orthorhombic Ag₆Al₆Sc (Immm)
functional: r2SCAN
ε′(633 nm): -8.0
imaginary part of the relative permittivity at 633 nm: 29

monoclinic HfSb₆Sc₅ (C2/m)
functional: r2SCAN+rVV10
ε′(633 nm): 9.5
imaginary part of the relative permittivity at 633 nm: 16

hexagonal AuGeY (P-62m)
functional: r2SCAN
ε′(633 nm): 9.1
imaginary part of the relative permittivity at 633 nm: 21

cubic InLaNi₄ (F-43m)
functional: r2SCAN
ε′(633 nm): -3.0
imaginary part of the relative permittivity at 633 nm: 17

orthorhombic iron diboride (FeB₂) (Pmmn)
functional: r2SCAN
ε′(633 nm): 8.2
imaginary part of the relative permittivity at 633 nm: 15

SrNiRuGa2 (I-4m2)
functional: r2SCAN
ε′(633 nm): -4.4
imaginary part of the relative permittivity at 633 nm: 15

orthorhombic CuNi₂Ti (Pmmn)
functional: r2SCAN
ε′(633 nm): 3.0
imaginary part of the relative permittivity at 633 nm: 31

tetragonal La₂Pt₂Sr (P4/mbm)
functional: r2SCAN
ε′(633 nm): -4.8
imaginary part of the relative permittivity at 633 nm: 12

cubic In₇Sn (Fm-3m)
functional: r2SCAN
ε′(633 nm): -43
imaginary part of the relative permittivity at 633 nm: 18

tetragonal In₂TiZr₉ (P4/mmm)
functional: r2SCAN
ε′(633 nm): -5.7
imaginary part of the relative permittivity at 633 nm: 22

ScRu2RhC (P4/mmm)
functional: r2SCAN
ε′(633 nm): 14
imaginary part of the relative permittivity at 633 nm: 20

monoclinic Bi₂In₅ (C2/m)
functional: r2SCAN+rVV10
ε′(633 nm): -22
imaginary part of the relative permittivity at 633 nm: 30

orthorhombic Ag₃Ba₄Pt (Pmm2)
functional: r2SCAN
ε′(633 nm): -2.4
imaginary part of the relative permittivity at 633 nm: 10

orthorhombic Au₃GaLa₂ (Imm2)
functional: r2SCAN
ε′(633 nm): -2.4
imaginary part of the relative permittivity at 633 nm: 12

cubic Cr₄NbTa (F-43m)
functional: r2SCAN
ε′(633 nm): 11
imaginary part of the relative permittivity at 633 nm: 49

tetragonal PbPd₂Sm₂ (P4/mbm)
functional: r2SCAN
ε′(633 nm): 1.1
imaginary part of the relative permittivity at 633 nm: 16